{"formula": "La2(N3)NF2", "sg": "C2/m", "case": "start: r²SCAN", "xc": "GW (G0W0@r2SCAN)", "theoretical band gap [eV]": 3.94}